formula & symmetry & system & method & remark & result \\
\hline
Ga$_8$Te$_3$SeS$_4$ & - & two-dimensional crystal & r2SCAN meta-GGA & - & formation energy -0.60 eV/atom \\
ordered W$_{0.75}$Mo$_{0.25}$Si$_2$ & P2/m & arsenic-for-silicon substitution (site 4 of 4), 1 in 16 & r2SCAN+rVV10 & - & density of states within about 0.4 eV of the Fermi level 0.153 states/eV per atom \\
corundum vanadium sesquioxide & R$\bar{3}$c & - & DFT (PBEsol) & - & magnetic moment 0.44 μB/atom \\
InGaZnO4 & R3m & (11-20) surface, 6.6 Å film & DFT (PBEsol) & - & mean distance to the nearest neighbour 1.936 Å; distance between the film's outermost nuclei 5.240 Å; shortest distance between two atoms 1.852 Å \\
titanium & - & film with its surfaces parallel to the (10$\bar{1}$0) planes, about 14 Å thick, with Mo for the outermost Ti & DFT (PBE) & - & density of states within about 0.2 eV of the Fermi level 1.312 states/eV per atom \\
willemite-II silicon nitride & I$\bar{4}$3d & carbon-for-nitrogen substitution, 1 in 16 & DFT (PBE) & - & net spin moment of the cell 1 μB; largest spin moment on one atom 0.345 μB \\
SnGeBi$_2$Sb$_2$Te$_8$ & P2 & - & r2SCAN meta-GGA & doubtful: the cell and its end members may not have kept one structure & energy of mixing from GeBiSbTe4 and SnBiSbTe4 in the P2 structure 3.474 meV/atom \\
LuReNiAl & F$\bar{4}$3m & neutral nickel-on-lutetium antisite defect, 32-atom cell, from the pure elements & DFT (PBEsol) & - & formation energy -0.38 eV \\
FePtNi$_2$ & Pmmm & (110) slab, 4.1 Å film & PET-OMat-S (machine-learned potential) & - & surface energy 1.78 J/m2 \\
GeSi5C5Sn & P3m1 & Ga substituting for Si (site 1 of 5), 1 in 15 & DFT-LDA & doubtful: it includes the strain energy of another functional's geometry & substitution energy 0.24 eV \\
BiNb$_2$SbS$_4$ & P$\bar{3}$m1 & bromine-for-sulfur substitution (site 2 of 2), 1 in 16 & DFT (PBEsol) & doubtful: it includes the strain energy of another functional's geometry & substitution energy 0.77 eV \\
In$_4$GaAs$_2$Sb$_3$ & Cm & - & r2SCAN meta-GGA & - & volume 31.1 Å³/atom \\
RhCo & C2/m & - & DFT-LDA & - & magnetic moment 0.96 μB/atom \\
MnPd & P4/mmm & neutral missing manganese atom, 32-atom cell & DFT (PBEsol) & - & mean outward shift of the defect site's first shell of neighbours -0.018 Å; largest shift of a host atom 0.021 Å \\
Mo & - & (001) film, about 8 Å thick, with Nb for the outermost Mo & DFT (PBE) & - & density of states within about 0.2 eV of the Fermi level 1.115 states/eV per atom \\
WSSe & - & I substituting for Se in a sheet, 1 in 12 & DFT (PBEsol) & - & lattice constant a 3.210 Å; height between the outermost atoms 3.619 Å; mean distance from the doped site to its 3 nearest neighbours 2.790 Å; change in area per atom 0.136 % \\